{"compound": "wurtzite-structure GaN containing 8.33 at.% magnesium and 8.33 at.% tin relative to total cations", "system": "cell and ions relaxed to zero stress, single Ga40Mg4Sn4N48 SQS cell", "method": "GGA-PBEsol", "remark": "not checked against measurements", "thickness coupling coefficient kt² [%]": 2.5}
{"compound": "wurtzite-structure AlN containing 8.33 at.% calcium and 8.33 at.% hafnium relative to total cations", "system": "(0001)-oriented film at -1% biaxial strain, single Al40Ca4Hf4N48 special quasirandom structure", "method": "GGA-PBEsol", "remark": "the same calculation in r2SCAN+rVV10 missed its lab check", "thickness coupling coefficient kt² [%]": 7.8}
{"compound": "Mg-doped wurtzite ZnO with Mg on 25% of cation sites, filling adjacent (0001) planes one after another", "system": "relaxed lattice, Zn36Mg12O48 simulation cell", "method": "DFT-LDA", "remark": "not checked against measurements", "thickness coupling coefficient kt² [%]": 11.2}
{"compound": "wurtzite-structure AlN containing 2.08 at.% lithium and 4.17 at.% hafnium relative to total cations", "system": "cell and ions relaxed to zero stress, single Al45Hf2LiN48 SQS cell", "method": "HSE", "remark": "the same calculation in r2SCAN+rVV10 missed its lab check", "thickness coupling coefficient kt² [%]": 9.5}
{"compound": "wurtzite ZnO with Ca on 25% of the cation sites", "system": "(0001) film at +1% biaxial strain, one quasi-random Zn36Ca12O48 cell", "method": "r²SCAN", "remark": "not checked against measurements", "thickness coupling coefficient kt² [%]": 21.3}
{"compound": "wurtzite-structure AlN containing 8.33 at.% magnesium and 8.33 at.% titanium relative to total cations", "system": "cell and ions relaxed to zero stress, single Al40Mg4Ti4N48 SQS cell", "method": "GGA-PBEsol", "remark": "the same calculation in r2SCAN+rVV10 missed its lab check", "thickness coupling coefficient kt² [%]": 11.1}
{"compound": "wurtzite Al0.75Sc0.25N with Be on 6.25% of the cation sites and compensating vacancies on 2.08% of the N sites", "system": "stress-free, one quasi-random Al33Sc12Be3N47 cell", "method": "r²SCAN", "remark": "the same calculation in r2SCAN+rVV10 missed its lab check", "thickness coupling coefficient kt² [%]": 13.9}
{"compound": "wurtzite Al0.75Sc0.25N alloyed with Mg at 2.08% of the metal sites and O at 2.08% of the non-metal sites", "system": "cell and ions relaxed to zero stress, single Al35Sc12MgN47O SQS cell", "method": "r2SCAN+rVV10", "remark": "this method missed its lab check", "thickness coupling coefficient kt² [%]": 17.1}
{"compound": "wurtzite-structure AlN containing 4.17 at.% strontium and 4.17 at.% titanium relative to total cations", "system": "cell and ions relaxed to zero stress, single Al44Sr2Ti2N48 SQS cell", "method": "r²SCAN", "remark": "the same calculation in r2SCAN+rVV10 missed its lab check", "thickness coupling coefficient kt² [%]": 7.3}
{"compound": "wurtzite Al0.83Sc0.17N with Y on 4.17% of the cation sites", "system": "stress-free, one quasi-random Al38Sc8Y2N48 cell", "method": "HSE", "remark": "the same calculation in r2SCAN+rVV10 missed its lab check", "thickness coupling coefficient kt² [%]": 12.8}
{"compound": "wurtzite AlN with 8.33% Lu on the cation sublattice", "system": "(0001)-oriented film at +2% biaxial strain, single Al44Lu4N48 special quasirandom structure", "method": "r2SCAN+rVV10", "remark": "this method missed its lab check", "thickness coupling coefficient kt² [%]": 15.0}
{"compound": "wurtzite AlN with 50% Sc on the cation sublattice", "system": "(0001)-oriented film at -1% biaxial strain, single Al24Sc24N48 special quasirandom structure", "method": "r2SCAN+rVV10", "remark": "this method missed its lab check", "thickness coupling coefficient kt² [%]": 36.5}
{"compound": "wurtzite-structure GaN containing 6.25 at.% magnesium and 2.08 at.% tungsten relative to total cations", "system": "cell and ions relaxed to zero stress, single Ga44Mg3WN48 SQS cell", "method": "HSE", "remark": "not checked against measurements", "thickness coupling coefficient kt² [%]": 1.8}
{"compound": "wurtzite GaN with Lu on 33.3% of the cation sites", "system": "(0001) film at +1% biaxial strain, one quasi-random Ga32Lu16N48 cell", "method": "r²SCAN", "remark": "not checked against measurements", "thickness coupling coefficient kt² [%]": 13.1}
{"compound": "wurtzite AlN with B on 20.8% of the cation sites", "system": "stress-free, one quasi-random Al38B10N48 cell", "method": "r²SCAN", "remark": "the same calculation in r2SCAN+rVV10 missed its lab check", "thickness coupling coefficient kt² [%]": 1.9}
{"compound": "wurtzite Al0.67Sc0.33N with 8.33% Y on the cation sublattice", "system": "(0001)-oriented film at 0% biaxial strain, single Al28Sc16Y4N48 special quasirandom structure", "method": "r²SCAN", "remark": "the same calculation in r2SCAN+rVV10 missed its lab check", "thickness coupling coefficient kt² [%]": 20.5}